| Formula | Symmetry | Case | Method | Remark | Result |
|---|---|---|---|---|---|
| Mg5Pd4In4(101) surface | I4/m | thickness t = 9.9 Å | DFT (r2SCAN) | - | electron work function 3.73 eV |
| Ca3PtPd2Ni6 | C2/m | Au substituting for Ni, 1 out of 18 | PET-OMat-S (machine-learned potential) | - | substitution energy -0.60 eV |
| FeAl5 | I4/mcm | - | r2SCAN+SOC | - | density of states within about 0.4 eV of the Fermi energy 0.572 states/eV per atom |
| MnIrCl6 | C2 | two-dimensional structure, 1-layer | rev-vdW-DF2 | - | maximum spin magnetic moment on a single atom 3.740 μB |
| BaSr2CaSb2O | I4mm | - | DFT (r2SCAN) | - | average volume per atom 31.4 Å3/atom |
| Nb2VRu6Zn3 | Immm | - | DFT (PBEsol) | - | density of states within about 0.4 eV of the Fermi energy 0.808 states/eV per atom; G_VRH 86.06 GPa; isotropic Young's modulus in the Voigt–Reuss–Hill (VRH) scheme 231.1 GPa; ω_max(Γ) of the simulation cell 255.6 1/cm; enthalpy of mixing ΔH_mix from the Fm-3m end members NbRu2Zn and VRu2Zn 3.013 meV atom⁻¹; ν_H 0.343 |
| Sn3SiGe | Imm2 | - | GFN1-xTB (tight binding) | - | average volume per atom 28.2 Å3/atom |
| Co2Cu5Al | Pmm2 | - | PBEsol+DMFT | - | highest long-lived on-site d-electron moment in the paramagnetic (PM) phase 1.203 μB; max. instantaneous d moment 1.685 μB; QP mass enhancement 2.819 |
| SrCaSCl2 | P2/m | - | HSE06+D3(BJ) | - | calculated band gap E_g 4.67 eV |
| Ca2Mg4Zn | - | film, in (0001) orientation,, about 15 Å thick, orientation given in the ordered crystal's axes, with lithium in place of the outermost magnesium | DFT (PBEsol) | - | electron work function 3.41 eV |
| IrNi5 | P-62m | - | DFT (PBEsol) | - | aggregate shear-wave velocity V_S 2.771 km s⁻¹; Debye temperature (elastic) 414.5 K |
| Nb7Rh | R-3m | - | TM | - | density of states within about 0.4 eV of the Fermi energy 0.914 states/eV per atom |
| HfNiP(010) surface | Pnma | thickness t = 3.7 Å | DFT (r2SCAN) | - | density of states within about 0.2 eV of the Fermi energy 0.676 states/eV per atom |
| MgCd3Te4(010) surface | Cm | thickness t = 6.9 Å | DFT (PBEsol) | - | electron affinity χ 3.53 eV |
| Mg4CuGa | C2/c | - | DFT (PBEsol) | - | average volume per atom 19.2 Å3/atom |
| BaPdGeSi2 | I4mm | neutral Pd on the Si site, 45-atom supercell, referenced to the pure elements | r2SCAN-L | doubtful: it includes the strain energy of another functional's geometry | ΔE_f -0.17 eV |
| LaAu5 | P6/mmm | Ta substituting for La, 1 out of 6 | r2SCAN+SOC | - | density of states within about 0.4 eV of the Fermi energy 0.487 states/eV per atom |
| KTe3O6F | R-3 | neutral missing K atom, 44-atom simulation cell | DFT (PBEsol) | doubtful | net magnetic moment of the simulation cell (spin only) 0.418 μB; maximum spin magnetic moment on a single atom 0.013 μB |
| Ti4SiN2 | Cmcm | - | DFT (PBEsol) | - | density of states within about 0.4 eV of the Fermi energy 0.508 states/eV per atom |
| PtAg3(11-20) surface | R-3m | thickness t = 7.0 Å | hybrid DFT (HSE06) | doubtful: it includes the strain energy of another functional's geometry | surface energy γ 1.14 J m-2 |
| Y4ScAg5 | P4/mmm | - | DFT (PBEsol) | - | incompressibility 78 GPa |
| CsCu3S2 | P-3m1 | Se substituting for S, 1 out of 12 | r2SCAN0 | - | calculated largest energy gap near the Fermi level 3.560 eV; calculated HOMO-LUMO energy gap ΔE_HL 3.560 eV |
| Sr2MnAsO6 | I4/m | H substituting for O (site 1 of 2), 1 out of 24 | DFT (PBEsol) | - | net magnetic moment of the simulation cell (spin only) 17 μB; maximum spin magnetic moment on a single atom 3.473 μB |
| CsGaCl3 | P-1 | (010) surface, 19.9 Å film | hybrid DFT (HSE06) | - | electron affinity χ 1.54 eV |